Computed values

compound  space group  system  functional  result
Mo2S2SeTe  P3m1  -  PBE+D3(BJ)  softest optical mode frequency at q = 0 (negative if unstable) 33.49 cm^-1
GeSi$_{2}$  Imm2  +0.8% (001) biaxial strain  GFN1-xTB (tight binding)  softest optical mode frequency at q = 0 (negative if unstable) 87.43 cm^-1
MgZnO2  R3m  -  PBEsol  softest optical mode frequency at q = 0 (negative if unstable) 117.1 cm^-1; mean clamped-ion dielectric constant 3.867
KLiPbN2  P-4m2  -  PET-MAD-S 1.6 (machine-learned potential)  softest optical mode frequency at q = 0 (negative if unstable) 80.52 cm^-1
AuBiCl$_{4}$  Cmmm  -  PBE+D3(BJ)  softest optical mode frequency at q = 0 (negative if unstable) -99.93 cm^-1
trigonal Te  P3$_{2}$21  +1.6% (0001) biaxial strain  PBEsol+D3(BJ)  softest optical mode frequency at q = 0 (negative if unstable) 81.97 cm^-1
TiNb$_{2}$TaC$_{4}$  P2/m  +3.6% [010] uniaxial strain  PET-MAD-S 1.6 (machine-learned potential)  softest optical mode frequency at q = 0 (negative if unstable) 96.45 cm^-1
MoTe$_{4}$Br  -  sheet  SevenNet-0 (machine-learned potential)  softest optical mode frequency at q = 0 (negative if unstable) 22.44 cm^-1
ordered Cd$_{0.8}$Mg$_{0.2}$Se  I$\bar{4}$m2  -  PBEsol  softest optical mode frequency at q = 0 (negative if unstable) 33.85 cm^-1
rutile SnO$_{2}$  -  +0.8% [001] uniaxial strain  MACE-MPA-0 (machine-learned potential)  softest optical mode frequency at q = 0 (negative if unstable) 113.5 cm^-1
hexagonal CdTe  P6$_{3}$mc  +0.8% (0001) biaxial strain  SevenNet-l3i5+D3(BJ) (machine-learned potential)  softest optical mode frequency at q = 0 (negative if unstable) 23.03 cm^-1
HfPtSi  F-43m  -  SevenNet-l3i5 (machine-learned potential)  softest optical mode frequency at q = 0 (negative if unstable) 174.0 cm^-1
InCuAl$_{2}$O$_{4}$  P$\bar{6}$m2  constrained to the InCuGa$_{2}$O$_{4}$ lattice  LDA  softest optical mode frequency at q = 0 (negative if unstable) 62.28 cm^-1
CaFeCoP2  I-4m2  -  PET-OMat-S (machine-learned potential)  softest optical mode frequency at q = 0 (negative if unstable) 193.2 cm^-1
1T-PtSe$_{2}$  -  -1.5% (0001) biaxial strain  rev-vdW-DF2  softest optical mode frequency at q = 0 (negative if unstable) 167.2 cm^-1
ordered KTa$_{0.5}$Nb$_{0.5}$O$_{3}$  P4/mmm  pressure: 8 GPa  PBEsol  softest optical mode frequency at q = 0 (negative if unstable) -101.8 cm^-1; mean clamped-ion dielectric constant 5.884